Computed values

GeLa6Te5 [C2/m, No. 12], Se(Te) defect (site 3 of 3), 1 in 15 by r2SCAN -> substitution energy -0.60 eV
Nb2WMoS8 [Pm] by optB88-vdW -> density of states within about 0.4 eV of the Fermi level 0.500 states/eV per atom
Nb2Pd [I4/mcm, No. 140], (101) surface, 9.9 Å film by WC -> density of states within about 0.2 eV of the Fermi level 1.218 states/eV per atom
VIr5 [Cmmm] by PBEsol -> elastic Debye temperature 464.5 K
MgO2 [Pa-3, No. 205], Ru(Mg) defect, 1 in 8 by PBEsol -> substitution energy 4.19 eV
Ba2MgO3 [C2/c] by PBEsol -> formation energy -2.63 eV/atom
CoPtCu [I4mm], (100) surface, 5.3 Å film by HSE06 -> calculated band gap 0.00 eV
Co3Mo2Si4 [Imm2, No. 44], (010) surface, 11.6 Å film by PBEsol -> work function 4.67 eV
InS3Sc, V(Sc) (q = 0) defect in a sheet, 20-atom cell by r2SCAN (remark: doubtful: the cell, or its vacuum, may be too small for this result) -> ionization potential 6.65 eV
Au3Sn4, (100)-oriented slab, about 8 Å thick (on the ordered crystal's own axes), with In for the outermost Sn by HSE06 -> density of states within about 0.2 eV of the Fermi level 0.352 states/eV per atom
HgMnTe2 [R-3m, No. 166] by LDA (remark: doubtful: it includes the strain energy of another functional's geometry) -> formation energy -0.08 eV/atom
S2Se6TaW3 [P-6m2, No. 187] by LDA -> density of states within about 0.4 eV of the Fermi level 0.189 states/eV per atom